compound; symmetry; functional; result; expt.
PdAuTe4; C2/m; r²SCAN+rVV10; "4d-projected electron count per Pd site in the occupied bands 9.1; occupied Pd 4d band center relative to the Fermi level -3.76 eV; 5d-projected electron count per Au site in the occupied bands 9.5; occupied Au 5d band center relative to the Fermi level -5.02 eV; 5s-projected electron count per Te site in the occupied bands 1.9; occupied Te 5s band center relative to the Fermi level -11.69 eV"; -
AlGa3Mg4Ba2; P-4m2; r2SCAN; "400–700 nm absorption cross section per volume of a sphere in water in the small-particle limit 17 μm²/μm³; 700–1350 nm absorption cross section per volume of a sphere in water in the small-particle limit 9.1 μm²/μm³"; -
ZrSrO3; P4mm; r2SCAN; "average partial charge on strontium by Bader partitioning 1.64 e; average partial charge on zirconium by Bader partitioning 2.65 e; average partial charge on oxygen by Bader partitioning -1.43 e"; -
Sc3RuPd2Ge3; Amm2; r2SCAN; "shear modulus of elasticity 65.3 GPa; E 169 GPa; Poisson's ratio ν 0.30; ρ 7.31 g/cm^3; inverse volume compressibility 140 GPa; universal anisotropy 0.31"; -
AuPt3Mg4; P4/mmm; r2SCAN; "unscreened Drude plasma frequency ħω_p 6.62 eV; smallest principal value of unscreened ħω_p 6.12 eV; lowest plasmon frequency 15.88 eV; −ε_1/ε_2 at 633 nm 0.83; opaque-surface solar absorptance α_sol 25 %; light transmittance τ_v of a 10 nm layer 27 %"; -
SrC6; P63/mmc; r2SCAN; "average partial charge on strontium by Bader partitioning 1.20 e; average partial charge on carbon by Bader partitioning -0.20 e"; -
WV2Te6; C2/m; r²SCAN+rVV10; "free-carrier plasma frequency 0.64 eV; rms electron group velocity at E_F 1.89 ×10⁵ m/s; bulk resistivity × electron mean free path 242 ×10⁻¹⁶ Ω m²; lowest Drude plasma frequency 0.34 eV; max. plasma freq. 0.77 eV; figure of merit ρλ along the optimal transport axis 174 ×10⁻¹⁶ Ω m²"; -
Y3Mg3Ni2; C2/m; r2SCAN; formation energy per atom -0.2 eV atom⁻¹; -
Pt2LaSi2; P2_1/c; r2SCAN; formation energy per atom -1.2 eV atom⁻¹; -
KHoZnSe3; Cmcm; r²SCAN+rVV10; volume 26 A^3/atom; -
TiCr2La2BaO9; Cmmm; r²SCAN+U; "bandgap pressure coefficient α_P -7.3 meV/GPa; calculated band-gap deformation potential dE_g/d ln V 1.40 eV; calculated logarithmic volume derivative of the minimum direct bandgap 1.40 eV; relative change in magnetic moment per unit volumetric strain, (dM/M)/(dV/V) 0.23; inverse volume compressibility 191 GPa"; -
BaEuMgSb2; Cmc21; r²SCAN+rVV10; formation energy per atom -1.2 eV atom⁻¹; -
Pd12CuAl3; P4/mmm; r2SCAN; "imaginary part of the interband dielectric function at 0.5 eV 126; imaginary part of the interband dielectric function at 0.75 eV 69; imaginary part of the interband dielectric function at 1 eV 38; imaginary part of the interband dielectric function at 1.25 eV 29; imaginary part of the interband dielectric function at 1.5 eV 23; imaginary part of the interband dielectric function at 2 eV 22"; -
CoY3Si3; C2/m; r2SCAN; "mean Bader basin volume V_Bader of Y 16.3 Å³; mean Bader basin volume V_Bader of Co 16.2 Å³; mean Bader basin volume V_Bader of Si 24.4 Å³"; -
sanguite (CuKCl3); -; r²SCAN+rVV10; "m*_DOS (electrons) 14 mₑ; effective density of states in the conduction band at room temperature 1.4e+21 per cm³; CB1–CB2 separation within the CBM spin channel 0.00 eV; hole effective mass m_p* 11 mₑ; effective hole mass for density of states calculations 14 mₑ; hole effective density of states (Nv) at room temperature 1.3e+21 per cm³"; -
VCa2O4; I-42d; r²SCAN+U; "hole effective mass m_h* in the (001) plane 32 mₑ; hole effective mass along c 26 mₑ"; -
InBr; I4_1/amd; r²SCAN+rVV10; formation energy per atom -0.7 eV atom⁻¹; InBr (Cmcm): formation enthalpy -175.3 kJ/mol (298 K)
Al7Ag5Ca; Imm2; r2SCAN; "real dielectric function ε_1(633 nm) -8.6; imaginary permittivity ε″ at 633 nm 33"; -
MnCr3As4; P2/m; HSE06; calculated bandgap 0.0 eV; -
Na2CsCl3; Immm; r²SCAN+rVV10 shifted to the HSE06 gap; "RI (long-wavelength limit) 1.58; high-frequency dielectric constant ε_∞ 2.49; RI at 589 nm 1.59; long-wavelength refractive-index anisotropy 0.005; birefringence value (Δn) at λ = 589 nm 0.005; Abbe number V_d 49"; -
lead-tin yellow type I (SnPb2O4); P4_2/mbc; r2SCAN; "m*_DOS (electrons) 0.34 mₑ; effective density of states in the conduction band at room temperature 5e+18 per cm³; gap to the next-higher conduction band 0.11 eV; hole effective mass m_p* 2.0 mₑ; effective hole mass for density of states calculations 4.0 mₑ; hole effective density of states (Nv) at room temperature 2e+20 per cm³"; -
InAu4Ca2Ge3; P-4m2; r2SCAN; incompressibility 81 GPa; -
GaCu3Sr2Ge4; P-4m2; r2SCAN; "real dielectric function ε_1(633 nm) 3.9; imaginary permittivity ε″ at 633 nm 12"; -
CdCuK2F6; P4/mmm; r2SCAN; net spin moment 0.0 μB/atom; -